orthorhombic Al3B2As5 (Imm2), (100) facet, 7.4 Å thick layer by r²SCAN -> surface energy 0.79 J/m2
tetragonal CuCdSi2P4 (I-4) by r²SCAN -> density of states within about 0.4 eV of the Fermi level 0.451 states/eV per atom, shear modulus (Hill average) 31.32 GPa, Young's modulus (Hill average) 84.20 GPa, energy of mixing from CuSiP2 and CdSiP2 in the I-42d structure 38.49 meV/atom, Poisson's ratio (Hill average) 0.344, longitudinal speed of sound in a polycrystal 5.891 km/s
tetragonal HfGeO4 (P4/nbm), (100) facet, 12.7 Å thick layer by HSE -> mean distance to the nearest neighbour 1.838 Å, distance between the film's outermost nuclei 12.09 Å, shortest distance between two atoms 1.769 Å
TaVMo (P4/nmm), (100) surface, 7.8 Å film by HSE -> work function 3.80 eV
trigonal Ni2IrSb6 (P-31m) by SevenNet-l3i5 (machine-learned potential) (remark: doubtful: it relaxed to a cell whose proportions differ from the given one's by over 8%) -> volume 22.2 Å³/atom
SnGeSSe3 (Cm), sheet, 2 layers by vdW-DF2 (remark: doubtful: the gap is so narrow that the bands may be crossed or inverted) -> computed smallest direct gap 0.228 eV
La6AlBi (P4/mmm), Sn substituting for Al, 1 in 4 by optPBE-vdW -> density of states within about 0.4 eV of the Fermi level 1.295 states/eV per atom
hexagonal Zn3Rh2Y (P6/mmm), neutral Y vacancy, supercell size: 36 atoms, reference: pure elements by GAM (remark: doubtful: it includes the strain energy of another functional's geometry) -> formation energy 3.37 eV
cubic AlCuAgMn (F-43m) by r²SCAN (remark: doubtful) -> density of states within about 0.4 eV of the Fermi level 0.278 states/eV per atom, spin polarisation near the Fermi level -22.22 %
BaSrCdPBi (Cmc21), (100) surface, 9.2 Å film by rMS-RPBEl -> ionization potential 3.19 eV
cubic ScNaCs2H6 (Fm-3m), neutral H vacancy, supercell size: 40 atoms, reference: pure elements by GGA-PBEsol -> formation energy 1.22 eV
tetragonal GaAu5Ca (I-4m2) by r²SCAN -> density of states within about 0.4 eV of the Fermi level 0.327 states/eV per atom
orthorhombic IrTi (Cmcm), (010) facet, 8.2 Å thick layer by GGA-PBEsol (remark: doubtful: the cells may differ in a second way, such as a distortion that only some of them made, so their differences needn't come from the stated change) -> density of states within about 0.4 eV of the Fermi level 1.071 states/eV per atom
Hf2S3Se, neutral Hf vacancy (next to 3 S and 3 Se) in a sheet, 36-atom host supercell by HSEsol (remark: doubtful) -> ionization potential 6.78 eV
rhombohedral Co4Rh3 (R3m) by PBEsol+DMFT -> largest lasting moment of a d shell in the paramagnet 0.951 μB, largest instantaneous moment of a d shell 1.704 μB
orthorhombic Pt2YGe (Pnma), (001) facet, 8.3 Å thick layer by GGA-PBEsol -> work function 3.77 eV